{"formula": "C in-diffusion saddle point at the (0001)-oriented Ru surface", "case": "1.7 C/nm², most stable subsurface site at depth ≤ 2.15 Å ↔ most stable site at depth 2.15–4.3 Å", "xc": "rev-vdW-DF2", "height of C relative to the top atomic plane of the clean surface [angstrom]": -2.02, "r(C–nearest Ru) [angstrom]": 1.82, "net Bader charge of C [e]": -0.54}
{"formula": "regular Si-Si bond with added H near the interface of nitrided SiO2 on Si(001)", "case": "in the silicon, 1.2 Å away from interface 1", "xc": "r²SCAN", "remark": "one site in one model; not checked against measurements", "H binding energy with respect to the isolated atom, Fermi energy at the valence-band edge of Si (positive if binding is favourable) [eV]": 2.18, "binding energy relative to an isolated H atom with the Fermi level at Si midgap (positive = bound) [eV]": 1.80, "BE relative to gas-phase atomic H (EC − EF = 0 in Si, positive = favorable binding) [eV]": 1.78}
{"formula": "gas-phase reaction ZnCp2 + H2O → ZnCp(OH) + CpH", "xc": "transition-state theory on ωB97M(2)//PBE0-D3(BJ)", "remark": "not checked against measurements; the barrier from the reactants' complex may be much higher", "log10 of the pseudo-first-order rate coefficient (s⁻¹) at 200 °C under 100 Pa of the co-reactant": -1.6, "log10 of the pseudo-first-order rate coefficient (s⁻¹) at 300 °C under 100 Pa of the co-reactant": -1.0, "log10 of the pseudo-first-order rate coefficient (s⁻¹) at 400 °C under 100 Pa of the co-reactant": -0.5}
{"formula": "initially clean α-Al2O3(0001) after 1:2 replacement of oxygen by bromine (5.1 O nm⁻² replaced)", "case": "1.37 nm² surface cell", "xc": "r2SCAN+rVV10", "remark": "a rebuilt layer, which a real surface needn't reach", "broken back-bond count per simulation cell": 4}
{"formula": "AlN", "sg": "P63mc", "case": "(10-10) cleavage through a layer of interstitial H, wurtzite-type, 1 H per 2 planar primitive cells (3.24 at./nm²), electrically neutral cell, fracture through the 1.79 Å gap between atomic planes, Al and N in the outermost layer of each face", "xc": "r2SCAN+rVV10 on r2SCAN geometries", "remark": "not checked against measurements; may depend on the slab's thickness", "segregation energy per H atom from the bulk to the relaxed fracture surface (negative for an embrittler) [eV]": -3.18, "relative shift of the relaxed separation work from the pure-crystal value [%]": -31.5, "ideal work of separation to form two relaxed surfaces [J m⁻²]": 3.59}
{"formula": "antipolar orthorhombic (Pbca) HfO2 with Al on 12.5% of the cation sites and compensating vacancies on 3.12% of the O sites, with the dopants filling adjacent cation planes in turn, normal to the polar phase's c axis", "case": "stress-free, Hf28Al4O62 cell", "xc": "r2SCAN+rVV10", "remark": "not checked against measurements", "shortest cell edge in the pseudocubic setting [angstrom]": 4.959, "intermediate pseudocubic lattice constant [angstrom]": 5.002, "longest pseudocubic lattice constant [angstrom]": 5.170}
{"formula": "HNEt2 adsorbed on amorphous HfO2 with 6.7 OH per nm²", "case": "coverage 0.84 × 10¹⁴ cm⁻², molecular state", "xc": "rev-vdW-DF2//r2SCAN+rVV10", "remark": "not checked against measurements; one small patch, and a learned potential made the glass", "adsorption energy, negative when adsorption is favourable [eV]": -1.21}
{"formula": "a-InGaZnO4 (cooling rate 270 K/ps)", "case": "In atom (bonded to 6 O at 2.13 to 2.42 Å), pristine structure from quench run 4", "xc": "r2SCAN with semicore states", "remark": "such values missed their lab check, which had only other elements; a learned potential made the glass", "¹¹⁵In C_Q [MHz]": -186}
{"formula": "α-quartz SiO2", "case": "V(O)–V(Si) pair, total magnetic moment 1 μB for q = -1 and 0 μB for q = -2", "xc": "HSE", "remark": "it has rearranged away from the named sites; the carrier changes its orbital on the way; from an extrapolated curve; such barriers missed their lab check, and real ones can be far lower", "hole capture barrier Eb (classical, CCD, initial charge state q = -2) [eV]": 1.29}
{"formula": "amorphous InGaZnO_x (In/Ga/Zn molar ratio 1/2/1)", "case": "O atom (neighbours Ga at 1.81 Å (which has 4 O), Zn at 1.95 Å (4 O), In at 2.28 Å (4 O); 3.19 Å from the defect) at an O vacancy (charge 0; the missing O was bonded to 1 In and 2 Ga; nearest metals Ga at 1.4 Å, In at 1.7 Å, Ga at 2.9 Å, Zn at 3.3 Å and Ga at 3.4 Å)", "xc": "r²SCAN", "remark": "not checked against measurements; a learned potential made the glass; with the core hole its sign may differ", "initial-state oxygen 1s core-electron binding energy minus its mean value in the film without defects [eV]": -0.77, "change in the atom's initial-state O 1s binding energy on introducing the defect [eV]": -0.48}
{"formula": "SiMe3(NMe2) adsorbed on bare Cu2O(111)", "case": "coverage 0.81 × 10¹⁴ cm⁻², molecular state", "xc": "r2SCAN+rVV10 in VASP", "remark": "not checked against measurements; the surface is metastable, as it has a lower form", "adsorption energy, negative when adsorption is favourable [eV]": -1.82}
{"formula": "orthorhombic Mo2C", "case": "after r2SCAN structural relaxation, unit cell with a < c < b", "xc": "PBEsol + Boltzmann transport with a constant mean free path", "remark": "the same calculation in r2SCAN missed its lab check", "normal Hall coefficient at 295 K (low field along a, negative for n-type conduction) [×10⁻¹⁰ m³/C]": -2.95, "ordinary Hall coefficient R0 at 295 K in a weak field parallel to b (negative for electron-like carriers) [×10⁻¹⁰ m³/C]": 1.15, "low-field ordinary Hall coeff. (295 K, B ∥ c, n-type negative) [×10⁻¹⁰ m³/C]": -1.34, "ordinary ⟨RH⟩ (295 K, B → 0, orientation average) [×10⁻¹⁰ m³/C]": -1.05}